Computed values

Task: estimate the PBE0 result for Mg3Sb2 [P-3m1] (+1.5% uniaxial strain along [0001]).
Answer: calculated band-gap energy 1.26 eV
Measurements on unstrained Mg3Sb2 (P-3m1) find a band gap of 0.82 eV (0 K).

Q: What does MS0 give for Rb2KIrO6 [Fm-3m]?
A: The calculated band-gap energy is 0.63 eV.